PBEsol on r²SCAN geometries run on Mo(110)/a-Al2O3/Mo(110) MIM structure with 6.2 added oxygen atoms per nm², Si on Mo's site (0.3 Å into the electrode from the electrode's outer plane; nearest its centre are Si at 0.0 Å, Mo at 2.5 Å and Mo at 2.6 Å) in a stack (remark: atoms' shifts narrowly missed their lab check; one small model of the interface; the stack has a lower, rebuilt form) finished: defect-induced initial-state Mo 3d CLS of a single atom at 2.5 Å from the centre of the defect = -0.21 eV, defect-induced Mo 3d BE shift without final-state effects (one atom 2.6 Å from the defect center, 3rd highest signed value of the 3 site types there) = -0.26 eV, defect-induced Mo 3d core-level binding energy shift (initial-state approximation, single atom at 2.6 Å from the defect centre, 2nd highest in value of 3 groups there) = -0.18 eV, defect-induced Mo 3d core-level binding energy shift (initial-state approximation, single atom at 2.6 Å from the defect centre, highest-valued of 3 groups there) = -0.01 eV, defect-induced ΔE_B(Mo 3d) (initial state, one atom 2.7 Å from the defect center, lower of 2 distinct values there) = 0.02 eV, defect-induced Mo 3d core-level binding energy shift (initial-state approximation, single atom at 2.7 Å from the defect centre, higher-valued of 2 groups there) = 0.26 eV